DFT results

* tetragonal ordered Hf0.8Ti0.2N in I4/mmm, neutral oxygen in an interstitial position, 50-atom simulation cell, with respect to the elemental phases: LDA (remark: doubtful: it includes the strain energy of another functional's geometry) formation energy E_f -1.24 eV
* rhombohedral GaS in R-3m, neutral sulfur interstitial, supercell of 28 atoms, under sulfur-rich conditions: PBE+D3(BJ) formation energy E_f 1.75 eV
* Sn3Ge in P-4m2, neutral Ge vacancy, under -1.6% of biaxial strain in the (001) plane, 32-atom cell, Ge-rich: PET-MAD-S 1.6 (machine-learned potential) formation energy E_f 1.59 eV
* GeBi2Te4 in R-3m, neutral Bi vacancy, 28-atom cell, from the pure elements: rVV10 formation energy E_f 2.20 eV
* orthorhombic ordered In0.25Ga0.25Al0.5N in Pmm2, neutral vacant gallium site, 32-atom simulation cell, with respect to the elemental phases: PBE (remark: doubtful: it includes the strain energy of another functional's geometry) formation energy E_f 6.92 eV
* monoclinic LaScSi2O7 in C2, neutral vacant silicon site, 33-atom simulation cell, with respect to the elemental phases: MACE-MPA-0+D3(BJ) (machine-learned potential) formation energy E_f 12.24 eV
* rhombohedral InGaZnO4 in R3m, neutral vacant oxygen site (next to 3 In and 1 Zn), 28-atom simulation cell, with respect to the elemental phases: PBEsol formation energy E_f 4.19 eV
* orthorhombic Cd5Hg2SeTe6 in Imm2, neutral cadmium interstitial, 28-atom simulation cell, with respect to the elemental phases: MACE-MPA-0 (machine-learned potential) formation energy E_f 1.05 eV
* monoclinic YSc3InN5 in Cm, neutral vacant scandium site (site 1 of 3), 30-atom simulation cell, with respect to the elemental phases: PBEsol formation energy E_f 9.43 eV
* monoclinic MgV2O6 in C2/m, neutral vacant oxygen site (2-fold site), 27-atom simulation cell, with respect to the elemental phases: PBEsol formation energy E_f 4.57 eV
* trigonal GeSi2C3 in P3m1, neutral vacant carbon site (next to 1 Ge and 3 Si), 24-atom simulation cell, with respect to the elemental phases: PBE formation energy E_f 3.54 eV
* monoclinic ordered TaWGe1.5Si2.5 in Pm, neutral vacant germanium site (next to 2 Ge, 3 Si, 2 Ta and 3 W), 24-atom simulation cell, with respect to the elemental phases: PET-OMAD-S (machine-learned potential) formation energy E_f 1.89 eV